Zr2PtNiGe2 (space group R3m) by CAM-B3LYP => elastic stiffness constant C33 288.5 GPa, elastic stiffness constant C44 79.70 GPa, isotropic Poisson ratio (VRH) 0.278, longitudinal wave velocity of the polycrystalline aggregate 5.523 km/s, polycrystalline shear wave velocity 3.063 km/s, θD from the mean sound velocity 386.3 K
Cu2CdTiS4 (copper cadmium titanium sulfide) (space group I-42m, No. 121) by PBEsol => elastic stiffness constant C33 100.2 GPa, elastic stiffness constant C44 20.72 GPa, isotropic Poisson ratio (VRH) 0.397, longitudinal wave velocity of the polycrystalline aggregate 4.930 km/s, polycrystalline shear wave velocity 2.041 km/s, θD from the mean sound velocity 255.5 K